Ag2CuPTeSe3 (space group Pmn21), (001) surface | DFT-r2SCAN (remark: may be polar) | surface formation energy: 0.23 J/m2
rhombohedral YGe₂Si₆O (011̄5) (space group R3̄m, rhombohedral) | DFT-r2SCAN | surface formation energy: 1.44 J/m2
monoclinic yttrium titanium tantalate (101̄) (space group P2₁/c, monoclinic) | DFT-r2SCAN | surface formation energy: 1.34 J/m2
Ta3C2N (space group P63/mmc), (20-23) surface | DFT-r2SCAN | surface formation energy: 2.72 J/m2